{"formula": "solid Mg(C2H12B2N)2(dme) (C2H12B2N has SMILES [BH3-][N+]([BH3-])(C)C)", "case": "molecular crystal, space group C2/c, 4 formula units per primitive cell", "xc": "rev-vdW-DF2", "density [g/cm^3]": 0.963, "cell edge length parallel to the unique axis [angstrom]": 13.458, "lowest non-acoustic phonon frequency at the Gamma point [cm⁻¹]": 26}
{"formula": "moly disilicide", "sg": "I4/mmm, no. 139", "case": "Mo randomly substituted for Si, 3.2 per 100 lattice sites, or 5% of the Si sites, begun with parallel moments", "xc": "PBEsol", "remark": "relaxed without spin", "density [g/cm^3]": 6.52, "volume change relative to the perfect crystal with the same number of lattice sites (uncertainty at least 0.5 percentage points) [%]": 1.4}
{"formula": "ZrO2:Y,Cl (P21/c monoclinic) with 3.12% cation-site Y and 1.56% anion-site Cl", "case": "stress-free, one quasi-random Zr31YO63Cl cell", "xc": "r2SCAN+rVV10", "density [g/cm^3]": 5.822, "effective polar phonon wavenumber [cm⁻¹]": 341}
{"formula": "non-crystalline Ru36Al24O40", "case": "melt-quenched", "xc": "PBEsol", "remark": "its elements have begun to separate, so it may depend on the cell's size; a learned potential made the glass", "density [g/cm^3]": 6.52}
{"formula": "Eu-doped polar orthorhombic HfO2 (Pca2₁) with Eu on 18.8% of cation sites and charge-compensating vacancies on 4.69% of O sites", "case": "stress-free, one quasi-random Hf26Eu6O61 cell", "xc": "r2SCAN+rVV10", "remark": "the polar phase is strongly distorted; a more distorted form of the stress-free polar phase is lower", "density [g/cm^3]": 9.798, "effective polar phonon wavenumber [cm⁻¹]": 262}
{"formula": "Al–Ti co-doped polar o-phase Hf0.5Zr0.5O2 (Pca2_1) with Al on 6.25% and Ti on 3.12% of cation sites, compensated by vacancies on 1.56% of O sites", "case": "stress-free, one quasi-random Zr15Hf14Al2TiO63 cell", "xc": "r2SCAN+rVV10", "density [g/cm^3]": 7.792, "effective polar phonon wavenumber [cm⁻¹]": 285}
{"formula": "iridium", "sg": "Fm-3m, no. 225", "case": "Ti randomly substituted for Ir, 5.8 per 100 lattice sites", "xc": "PBEsol", "density [g/cm^3]": 21.6, "volume change relative to the perfect crystal with the same number of lattice sites (uncertainty at least 0.5 percentage points) [%]": 0.1}
{"formula": "solid Al2(hmds)2(Me)2(NH2)2", "case": "molecular crystal, space group P21/c, 2 formula units per primitive cell, hypothetical packing copied from the Ga analogue", "xc": "rev-vdW-DF2", "density [g/cm^3]": 1.107, "cell edge length parallel to the unique axis [angstrom]": 16.200, "lowest non-acoustic phonon frequency at the Gamma point [cm⁻¹]": 31}
{"formula": "solid MoSF4", "case": "chain structure, space group Pca21, 24 formula units per primitive cell", "xc": "rev-vdW-DF2", "remark": "the volume may be wrong, to judge by measurements", "density [g/cm^3]": 3.102, "minimum lattice parameter, min(a, b, c) [angstrom]": 8.393, "second-longest unit-cell edge [angstrom]": 11.127, "length of the longest crystallographic axis [angstrom]": 28.065}
{"formula": "Ca-doped polar orthorhombic ZrO2 (Pca2₁) with Ca on 6.25% of cation sites and charge-compensating vacancies on 3.12% of O sites", "case": "(001) film at +2% biaxial strain, one quasi-random Zr30Ca2O62 cell", "xc": "r2SCAN+rVV10", "remark": "the polar phase is strongly distorted", "density [g/cm^3]": 5.634, "effective polar phonon wavenumber [cm⁻¹]": 194}
{"formula": "aluminium", "sg": "Fm-3m, no. 225", "case": "Ta randomly substituted for Al, 2.9 per 100 lattice sites", "xc": "PBEsol", "density [g/cm^3]": 3.23, "volume change relative to the perfect crystal with the same number of lattice sites (uncertainty at least 0.5 percentage points) [%]": -0.2}
{"formula": "scandium trialuminide", "sg": "Pm-3m, no. 221", "case": "Cl randomly substituted for Al, 12.0 per 100 lattice sites, or 16% of the Al sites", "xc": "PBEsol", "remark": "many defects may have changed form on relaxing", "density [g/cm^3]": 3.00, "volume change relative to the perfect crystal with the same number of lattice sites (uncertainty at least 0.5 percentage points) [%]": 6.3}
{"formula": "Al-doped monoclinic ZrO2 (P21/c) with Al on 12.5% of cation sites and charge-compensating vacancies on 3.12% of O sites", "case": "clamped to the polar phase's (111) plane at +2% biaxial strain, in its own lowest orientation, one quasi-random Zr28Al4O62 cell", "xc": "r2SCAN+rVV10", "density [g/cm^3]": 5.653, "effective polar phonon wavenumber [cm⁻¹]": 336}
{"formula": "amorphous Ru72Mo18N10", "case": "melt-quenched", "xc": "PBEsol", "remark": "a learned potential made the glass", "density [g/cm^3]": 11.4}
{"formula": "amorphous Ni50Ta50", "xc": "r2SCAN", "remark": "not checked against measurements; a learned potential made the glass", "density [g/cm³]": 13.91, "rough bulk modulus [GPa]": 230}
{"formula": "tetragonal (P42/nmc) Hf0.75Zr0.25O2 with Ti on 3.12% of the cation sites", "case": "stress-free, one quasi-random Hf23Zr8TiO64 cell", "xc": "r2SCAN+rVV10", "density [g/cm^3]": 9.272, "effective polar phonon wavenumber [cm⁻¹]": 164}